Simulation summary

crystal	space group	case	method	remark	net magnetic moment of the simulation cell (spin only) [μ_B]	maximum spin magnetic moment on a single atom [μ_B]
Cd5Zn2SSe6	R3m	lithium-for-cadmium substitution (LiCd) (site 5 of 5), 20% Li doping	DFT (PBEsol)	doubtful	0.191	0.045
tetragonal cesium hydrogen fluoride	I4/mcm	neutral hydrogen vacancy (VH), simulation box of 32 atoms	DFT (PBEsol)	-	1	0.474